Simulation summary

Compound; Case; Theory; Remark; ETS relative to neutral site + H2S(g) [eV]
regular Si-Si bond near the SiO2/Si0.75Ge0.25(001) interface with Si0.75Ge0.25 strained to Si; 1.6 Å into the Si0.75Ge0.25 from interface 1, total charge 0, reaction: Si-Si + H2S → Si-SH + H-Si; HISS; "one path at one site in one model; an end point may not be fully relaxed; more than one step, with one saddle converged; not checked against measurements"; 3.21